substitutional W impurity at a lattice site 3.0 Å beneath the (100) surface of Mo
functional: rev-vdW-DF2
W z-coordinate relative to the top atoms of the clean slab (positive towards vacuum): -3.03 angstrom
deviation of the tungsten atom from the regular lattice position: 0.00 angstrom
distance between W and the closest Mo atom: 2.72 angstrom
Bader charge on W: -0.08 e
Δr_max (host atoms): 0.01 angstrom

W in place of one Si atom 5.1 Å below the Si-terminated C49-TiSi2(021) surface, axes a < c < b
functional: rev-vdW-DF2
remark: the real surface would probably be partly covered by its own adatoms
W z-coordinate relative to the top atoms of the clean slab (positive towards vacuum): -5.00 angstrom
deviation of the tungsten atom from the regular lattice position: 0.09 angstrom
distance between W and the closest Si atom: 2.56 angstrom
distance between W and the closest Ti atom: 2.68 angstrom
Bader charge on W: -0.17 e
Δr_max (host atoms): 0.29 angstrom

substitutional W impurity at a lattice site 1.8 Å beneath the (100) surface of Rh
functional: rev-vdW-DF2
W z-coordinate relative to the top atoms of the clean slab (positive towards vacuum): -1.75 angstrom
deviation of the tungsten atom from the regular lattice position: 0.07 angstrom
distance between W and the closest Rh atom: 2.60 angstrom
Bader charge on W: 1.12 e
Δr_max (host atoms): 0.02 angstrom

substitutional W at the Ru site 4.2 Å below the Ru/Si-terminated (110) surface of CsCl-type RuSi
functional: rev-vdW-DF2
W z-coordinate relative to the top atoms of the clean slab (positive towards vacuum): -4.15 angstrom
deviation of the tungsten atom from the regular lattice position: 0.09 angstrom
distance between W and the closest Si atom: 2.55 angstrom
distance between W and the closest Ru atom: 2.96 angstrom
Bader charge on W: 0.03 e
Δr_max (host atoms): 0.12 angstrom